Simulation summary

Formula & Symmetry & System & Functional & Electron affinity [eV] \\
\hline
ordered Cd0.75Zn0.25Se (110) & P-43m & terminated by CdZnSe2 over Se, from the bulk band edges & DFT-HSE06 & 4.63 \\
scheelite-type KReO4 (101) & - & terminated by K over O, from the bulk band edges & DFT-r2SCAN & 2.38 \\
rhombohedral SbI3 (10-11) & R-3 & terminated by I over I and Sb, from the bulk band edges & DFT-HSE06 & 3.83 \\
Na2SnO3 (13-3) & C2/c & terminated by O over Na2SnO, from the bulk band edges & DFT-r2SCAN & 2.32 \\
LaSc3(BO3)4 (001) & C2/c & terminated by O over O and B, from the bulk band edges & DFT-r2SCAN & 2.08 \\
Ca2BiVO6 (110) & Cmc21 & terminated by O over CaO, from the bulk band edges & DFT-r2SCAN & 2.22 \\
Ba2CaSeO6 (100) & Fm-3m & terminated by O over 2 Ba, from the bulk band edges & DFT-r2SCAN & 1.12 \\
La11Y5O24 & C2 & (011) surface, ending in 3 O over 3 O and 6 O, from the bulk band edges & DFT-r2SCAN & 1.75 \\
Ge(SeO3)2 & P21/c & (001) surface, ending in O over Se, from the bulk band edges & DFT-r2SCAN & 2.64 \\
two-layer pseudowollastonite (CaSiO3) & - & (11-1) facet, terminated by Ca over O, SiO, O and Ca, from the bulk band edges & DFT-HSE06 & 1.35 \\
Sc2Ti2O7 (110) & C2/m & terminated by O over O and Sc, from the bulk band edges & DFT-r2SCAN & 3.83 \\
BeSnSb2 (001) & I-42d & terminated by half a plane of Sb over BeSn, from the bulk band edges & r²SCAN+rVV10 & 4.54 \\